First-principles data

[DFT-PBEsol] Hf2V2W3 (R-3m): compression modulus = 209 GPa
[DFT-PBEsol] Pb₃ZnSSe₃ (Amm2): modulus of rigidity (Hill average) = 17.37 GPa, aggregate Young's modulus Y (VRH) = 45.69 GPa, Γ-point frequency of the computational cell's topmost phonon branch = 234.3 cm⁻¹, Poisson's ratio (Voigt–Reuss–Hill average) = 0.316, longitudinal wave velocity of the polycrystalline aggregate = 2.948 km/s, transverse acoustic velocity v_T in polycrystalline form = 1.530 km/s
[DFT-PBEsol] SnCSi (P-3m1) (remark: without LO-TO splitting): highest phonon wavenumber at q = 0 (without LO–TO splitting) = 737 cm⁻¹
[optPBE-vdW] TiSiO4 (P63mc): enthalpy of formation = -3.03 eV atom⁻¹
[DFT-r2SCAN] Sr₃BN₃ (P4/mmm): volume per atom = 17.5 Å3/atom
[DFT (LDA)] TaRh (P4/mmm): lowest ω_opt(Γ) (< 0 if imaginary) = 142.2 cm⁻¹
[PET-OMAD-S (machine-learned potential)] Hf₂In₂N (R3̄m) (remark: without LO-TO splitting): highest phonon wavenumber at q = 0 (without LO–TO splitting) = 513 cm⁻¹
[r2SCAN+D3(BJ)] K₂SiH₆ (P3̄m1): static ε_r = 6.3
[DFT-PBEsol] MgCd3Hg2Te6 (P3m1), +3.6% uniaxial strain along [1-100] (remark: doubtful: differences from other cells or methods may come from unequal k-meshes, smearings or other settings): lowest ω_opt(Γ) (< 0 if imaginary) = 16.12 cm⁻¹
[DFT-PBEsol] Ag₃BiS₄ (C2/m): volume per atom = 19.8 Å3/atom
[DFT-PBEsol] L12 TaRh₃, under +2.25% shear between [110] and [001]: average DOS within approximately ±0.2 eV of the Fermi level = 0.518 states/eV per atom, ⟨v_F⟩ = 5.374 10⁵ m/s, strain energy = 4.755 meV atom⁻¹, shear stress component = 4.758 GPa
[TM] CaMgVI₆ (P312), -1% (0001) biaxial strain: highest spin moment of any atom = 2.584 μB